When a neutral gallium-on-aluminum antisite (GaAl) (site 1 of 2) in InGaAlN3 (No. 156) (36-atom simulation cell) is calculated with DFT (PBE), the theoretical maximum gap around the Fermi energy is 0.578 eV and the theoretical gap between the highest occupied and lowest unoccupied levels is 0.578 eV. When SnSi2Ge3 (No. 156) is calculated with LAK, the near-Fermi-level density of states (DOS, window half-width ≈ 0.4 eV) is 0.031 states/eV per atom.